CsMo3Te3 (P63/m): theory against experiment

Lattice constant a. Calculations give 10.34 Å with DFT-r2SCAN. Measurements give 10.08 Å and 10.086 Å (Tl2Mo6Se6 type, single crystal, X-ray diffraction).

Lattice constant c. Calculations give 4.608 Å with DFT-r2SCAN. In the lab it is 4.6 Å, 4.601 Å (Tl2Mo6Se6 type, single crystal, X-ray diffraction) and 4.596 Å.